First-principles data

Task: estimate the HSE06 hybrid DFT result for the (11-20) surface of CaPtGa [P-6m2] (8.6 Å film).
Answer: work function Φ 3.66 eV

Q: What does HSE06 hybrid DFT give for the (110) surface of Ba2ZnIn [Fm-3m] (5.8 Å film)?
A: The work function Φ is 2.47 eV.

Task: estimate the r²SCAN+D3(BJ) result for the body-centered cubic Na (111) surface (t_film = 14.5 Å) (remark: doubtful: the k-mesh, or the interpolation on it, may be too coarse).
Answer: work function Φ 2.64 eV
In experiments on Na (bcc, Im-3m), the work function is 2.75 eV.

Task: estimate the DFT (PBEsol) result for the Ag3Al7 (110) surface [No. 12] (t_film = 11.5 Å).
Answer: work function Φ 4.12 eV

Q: What does DFT (PBEsol) give for the Mg2ZnN2 (100) surface [No. 139] (t_film = 6.3 Å) (remark: doubtful)?
A: The work function Φ is 3.43 eV.

Q: What does r2SCAN meta-GGA give for the Cr4GeC2As (11-20) surface [No. 187] (t_film = 7.3 Å) (remark: doubtful)?
A: The work function Φ is 4.65 eV.

Task: estimate the HSE06 hybrid DFT result for the (110) surface of Fe3Pt2Ni5 [P4/mmm] (7.3 Å film) (remark: doubtful: the run may have ended in a false, metastable or unconverged electronic or spin state).
Answer: work function Φ 4.54 eV

Task: estimate the r2SCAN meta-GGA result for the HfTiCu (110) surface [No. 129] (t_film = 4.3 Å).
Answer: work function Φ 4.05 eV

Q: What does r2SCAN meta-GGA give for a thin (10-11)-oriented layer of Mo2O3 (≈10 Å thick, O → S substitution at the outermost O sites)?
A: The work function Φ is 5.49 eV.

Task: estimate the HSE12s result for the Ti2VMoC4 (11-20) surface [No. 160] (t_film = 7.5 Å).
Answer: work function Φ 4.02 eV

Q: What does DFT (PBEsol) give for a two-dimensional crystal of Ge2S3Se?
A: The work function Φ is 5.76 eV.

Task: estimate the DFT-LDA result for the Co2GaGe (110) surface [No. 225] (t_film = 8.1 Å).
Answer: work function Φ 4.89 eV

Q: What does TASK give for the Sc3Ru2NiSn3 (10-10) surface [No. 189] (t_film = 19.2 Å)?
A: The work function Φ is 3.46 eV.

Q: What does r²SCAN+SOC give for the ScZrTiAl (100) surface [No. 129] (t_film = 10.4 Å)?
A: The work function Φ is 3.57 eV.

Task: estimate the HISS result for the Y3Pt2Ni (010) surface [No. 11] (t_film = 8.7 Å).
Answer: work function Φ 3.52 eV

Task: estimate the DFT-LDA result for the TiNiGeSi (100) surface [No. 31] (t_film = 3.8 Å).
Answer: work function Φ 4.81 eV

Task: estimate the DFT-LDA result for the CoPt3 (110) surface [No. 123] (t_film = 3.8 Å).
Answer: work function Φ 5.72 eV

Task: estimate the DFT (PBEsol) result for the Rb3O4F (100) surface [No. 139] (t_film = 6.1 Å).
Answer: work function Φ 3.64 eV

Q: What does DFT (PBEsol) give for the LaAuSn (110) surface [No. 216] (t_film = 7.3 Å)?
A: The work function Φ is 3.70 eV.

Task: estimate the r2SCAN meta-GGA result for the (100) surface of BaSr2Pd2 [Cmc21] (8.9 Å film).
Answer: work function Φ 2.49 eV

Task: estimate the HSE06 hybrid DFT result for the PtAg5 (110) surface [No. 123] (t_film = 8.0 Å).
Answer: work function Φ 4.33 eV

Q: What does DFT (PBEsol) give for the CoAuSn4 (10-10) surface [No. 166] (t_film = 7.7 Å)?
A: The work function Φ is 4.41 eV.

Task: estimate the rMS-RPBEl result for the MgY3Pd2CuAl2 (010) surface [No. 38] (t_film = 18.5 Å).
Answer: work function Φ 2.74 eV

Task: estimate the r2SCAN meta-GGA result for the Ta3TiVC5 (110) surface [No. 107] (t_film = 6.6 Å).
Answer: work function Φ 3.55 eV